formula & theory & nearest-neighbor W distance at the lowest-energy site [Å] & vertical distance above the outermost atom of the clean surface, at the minimum-energy site [Å] & Bader charge at the preferred adsorption site [e] & magnitude of the Hirshfeld atomic spin population N↑ − N↓ of the adatom at the minimum-energy site [μ_B] \\
\hline
F monomer on W(110) & r2SCAN+rVV10 & 2.12 & 1.67 & -0.73 & 0.00 \\